DFT results

Crystal & Space group & System & Theory & Remark & Result \\
\hline
HfO2(-111) (monoclinic, hydroxylated, terminal OH 2.3/nm², bridging OH 2.3/nm²) & - & band of the antisymmetric C-F stretch of CF bonded to C and two F (mixed with the skeletal bend at C bonded to C and three F; the higher in wavenumber of 2 such; one mode per cell) at the reacting site after the step OH* + CF3COOH → O2CCF3* + H2O, lateral cell size 1.3 nm² & rev-vdW-DF2 & such values missed their lab check in r2SCAN+rVV10; the product may have lower forms & harmonic wavenumber 1171 cm-1 \\
hydroxylated (101) face of α-cristobalite SiO2 with 4.9 OH nm⁻² present as single silanols & - & band of the Si-O stretch of OH bonded to Si (mixed with the motion of the slab's own bonds; bend of OH bonded to Si; 3 modes per cell) at the reacting site after the step Hf-O-H* + HfCl4 → Hf-O-HfCl3* + HCl (earlier: HfCl4 binds at O-H and loses Cl as HCl, then H2O replaces the grafted group's Cl with OH, releasing HCl (three times)), lateral cell size 1.6 nm² & rev-vdW-DF2 & such values missed their lab check in r2SCAN+rVV10; the product may have lower forms & harmonic wavenumber (intensity-weighted mean) 944 cm-1 \\
clean 2×1-reconstructed Si(001) surface & - & band of the umbrella of CH3 bonded to Si (one mode per cell) at the reacting site after the step SiH3CH3(g) → SiH2CH3* + H* (at the two atoms of one dimer (bare Si and bare Si)), lateral cell size 2.4 nm² & r2SCAN+rVV10 & the product may have lower forms & harmonic wavenumber 1265 cm-1; harmonic wavenumber with D in place of H 992 cm-1 \\
bare (0001) facet of β-phase Si3N4 & - & band of the N-C stretch of CH2 bonded to C and N (mixed with the rock of CH3 bonded to N; rock of CH3 bonded to C; the 2nd highest in wavenumber of 3 such; 2 modes per cell) at the reacting site after the step Hf(NEtMe)4 → Hf(NEtMe)3* + NEtMe*, lateral cell size 1.5 nm² & rev-vdW-DF2 & such values missed their lab check in r2SCAN+rVV10; the product may have lower forms & harmonic wavenumber (intensity-weighted mean) 854 cm-1 \\
fluorinated α-Al2O3(0001), with 15.3 bridging F per nm² & - & band of the skeletal bend at Al bonded to three F and three O (mixed with the symmetric Al-F stretch of F bonded to two Al; motion of the slab's own bonds; one mode per cell), lateral cell size 1.4 nm² & r2SCAN+rVV10 & such values missed their lab check in r2SCAN+rVV10; less sure, as it couples to atoms that were held & harmonic wavenumber 744 cm-1 \\
4H-silicon carbide & - & Cl-H pair (Cl_C–H_i), 4H polytype, charge +1, C1 symmetry, local vibrational mode: the highest of 3, mainly a stretch of Si-H & HSE06 at r2SCAN's lattice & - & harmonic wavenumber 2317 cm-1 \\
fully passivated Ge(100)-2×1 with one OH on each dimer atom along one side of the row and one H on each along the other & - & band of the Ge-H stretch of GeH bonded to three Ge (3 modes per cell) at the reacting site after the step O-H* + HfCl4 → O-HfCl3* + HCl, lateral cell size 1.3 nm² & rev-vdW-DF2 & the product may have lower forms & harmonic wavenumber (intensity-weighted mean) 2007 cm-1 \\
disilicon dinitride oxide & Cmc21, #36 & N-O pair (N_O–O_N), charge 0, C1 symmetry, local vibrational mode: the 2nd highest of 2, in a phonon gap & HSE06 at r2SCAN's lattice & its lab check passed, but had no case like this; may lie within the host's longitudinal optical band & harmonic wavenumber 808 cm-1 \\